Calculations on Ca3Ni4Ga4 [I-43m] (r2SCAN structure) with r2SCAN with spin–orbit coupling + Boltzmann transport with a constant mean free path (remark: the same calculation in r2SCAN missed its lab check) yield an effective carrier density derived from the magnitude of the averaged Hall coefficient at 295 K of 1.88 ×10²² cm⁻³ and a Hall mobility μ_H at 295 K per nanometer of mean free path of 1.43 cm²/(V s).

Calculations on an isolated pair of neutral Ba and Au atoms (lowest electronic state found) with scalar-relativistic r2SCAN yield an ε_HOMO(R = 0.9 Å) of -2.27 eV, an ε_HOMO(R = 1 Å) of -2.00 eV, an ε_HOMO(R = 1.1 Å) of -2.23 eV, an ε_HOMO(R = 1.2 Å) of -2.37 eV, an ε_HOMO(R = 1.3 Å) of -2.42 eV and an ε_HOMO(R = 1.4 Å) of -2.41 eV.